DFT results

Q: What does PET-MAD-S 1.6 (machine-learned potential) give for MgBiS₂I (C2/m, monoclinic)?
A: The elastic Debye temperature θD is 227.5 K.

Task: estimate the DFT-PBEsol result for Ca2AlNO2 (Cmc21).
Answer: elastic Debye temperature θD 447.6 K

Task: estimate the PBEsol+D3 result for AgBiF4 (I41/amd).
Answer: elastic Debye temperature θD 248.3 K

Q: What does DFT-PBEsol give for CdIn₂SiO₆ (R3̄, rhombohedral)?
A: The elastic Debye temperature θD is 477.2 K.